According to SevenNet-l3i5 (machine-learned potential), a (110)-oriented surface of NdB6 (neodymium hexaboride) (Pm-3m, #221) (5.8 Å film) has a surface formation energy of 2.28 J/m².
At the vdW-DF-C09 level, the (010) surface of TiNbO4 (Cmmm) (6.8 Å film) shows a surface formation energy of 1.00 J/m².
According to PET-OMAD-S (machine-learned potential), a (110)-oriented PtPdZn2 surface (Cmcm, #63) (10.4 Å film) has a surface formation energy of 1.71 J/m².
According to r2SCAN, a (010)-oriented surface of NiAl3 (nickel trialuminide) (Pnma, #62) (11.0 Å film) (remark: doubtful: it includes the strain energy of another functional's geometry) has a surface formation energy of 1.66 J/m².
According to PBEsol, a (11-20)-oriented PtCu2 surface (P-3m1, #164) (6.7 Å film) (remark: doubtful: it includes the strain energy of another functional's geometry) has a surface formation energy of 2.22 J/m².
At the LDA level, a (100)-oriented rutile-type tungsten dioxide surface (12.3 Å film) shows a surface formation energy of 2.17 J/m².
According to PBEsol, the (010) surface of Sb4Se3Te3 (C2/m) (8.3 Å film) has a surface formation energy of 0.34 J/m².
According to PET-OMat-S (machine-learned potential), the (110) surface of C49 TiSi2 (Cmcm) (10.3 Å film) has a surface formation energy of 1.81 J/m².
According to PW91, a (11-20)-oriented ordered AlP0.5As0.5 surface (R3m, #160) (13.8 Å film) (remark: doubtful: it includes the strain energy of another functional's geometry) has a surface formation energy of 0.84 J/m².
According to PBEsol, a (101)-oriented CsMn2P2 surface (I4/mmm, #139) (3.6 Å film) has a surface formation energy of 1.01 J/m².
According to PBE, a (010)-oriented ordered Ta0.5Nb0.5Sb surface (Imm2, #44) (3.7 Å film) (remark: doubtful: it includes the strain energy of another functional's geometry) has a surface formation energy of 1.22 J/m².
At the PBE level, a (11-20)-oriented wurtzite cadmium selenide surface (4.3 Å film) (remark: doubtful: it includes the strain energy of another functional's geometry) shows a surface formation energy of 0.20 J/m².
At the PBEsol level, the (110) surface of anatase-type ZrO2 (I41/amd) (7.0 Å film) (remark: doubtful: it includes the strain energy of another functional's geometry) shows a surface formation energy of 1.72 J/m². As measured, ZrO2 (monoclinic, P21/c) has a mean surface energy of 2.9 J/m² (surface enthalpy, hydrated surface, averaged over facets, calorimetry on nanoparticles).
According to WC, a (001)-oriented sodium sulfate-V surface (15.4 Å film) (remark: doubtful: it includes the strain energy of another functional's geometry) has a surface formation energy of 0.37 J/m².
At the PET-MAD-S 1.6 (machine-learned potential) level, a (100)-oriented BaIn4 surface (I4/mmm, #139) (9.9 Å film) shows a surface formation energy of 0.58 J/m².
According to PBEsol, a (11-20)-oriented Ge3C surface (P3m1, #156) (3.6 Å film) has a surface formation energy of 0.49 J/m².
At the PBEsol level, a (111)-oriented vacancy-ordered double perovskite cesium tin(IV) iodide surface (13.9 Å film) (remark: doubtful: it includes the strain energy of another functional's geometry) shows a surface formation energy of 0.05 J/m².
According to PBEsol, a (11-20)-oriented ordered Hf0.5Ti0.5Si surface (R-3m, #166) (5.7 Å film) has a surface formation energy of 2.22 J/m².
According to WC, a (100)-oriented TiCrO4 surface (Pmn21, #31) (5.8 Å film) (remark: doubtful: it includes the strain energy of another functional's geometry) has a surface formation energy of 1.16 J/m².
At the WC level, a (0001)-oriented surface of Ge (germanium) (P63/mmc, #194) (17.4 Å film) (remark: doubtful: it includes the strain energy of another functional's geometry) shows a surface formation energy of 0.46 J/m². As measured, Ge (Fd-3m) has a surface energy of 1.06 J/m² ({111} implied).
At the PBEsol level, a (110)-oriented AuIn surface (P4/mmm, #123) (15.6 Å film) shows a surface formation energy of 0.49 J/m².
At the LDA level, a (100)-oriented HfTiGeSi3 surface (C2, #5) (8.7 Å film) (remark: doubtful: it includes the strain energy of another functional's geometry) shows a surface formation energy of 1.92 J/m².
According to PBEsol, a (010)-oriented Ta3CN2 surface (Imm2, #44) (13.5 Å film) has a surface formation energy of 3.79 J/m².
At the SevenNet-0 (machine-learned potential) level, the (001) surface of tetragonal WSi2 (I4/mmm) (11.7 Å film) shows a surface formation energy of 1.14 J/m².